Simulation summary

Compound, Symmetry, Theory, Result
Pb2CdTe3, "I4/mmm, #139", HSE06, calculated E_gap 0.00 eV
In5GaAlN7, "R3m, #160", PBEsol, average volume per atom 11.5 Å^3/atom